1. monoclinic double perovskite NiSr₂TeO₆, (201̄) facet, terminated by half a plane of Ni over SrO₂: r2SCAN+U local moment on the nickel atoms nearest the surface 1.53 μB
2. iridium (Ir) [P6₃/mmc, no. 194], (101̄0) facet, terminated by Ir over 2 Ir: r2SCAN surface energy σ 2.61 J m⁻²
3. barium sulfate (BaSO₄) [Pnma, no. 62], point defect Sm_Ba: HSE06 (remark: 4f levels left out) (-1/+1) CTL above the VBM 5.08 eV, (-1/+1) CTL below the CBM 3.04 eV, (-3/-1) CTL above the VBM 6.04 eV, (-3/-1) CTL below the CBM 2.08 eV
4. ordered Mg₀.₂₅Zn₀.₇₅Se [P4̄3m, no. 215], point defect Zn_Se: r2SCAN with HSE06 band edges no. of unpaired electrons for defect charge +2 0.00, no. of unpaired electrons for defect charge +1 1, no. of unpaired electrons for defect charge 0 0.00, no. of unpaired electrons for defect charge -1 1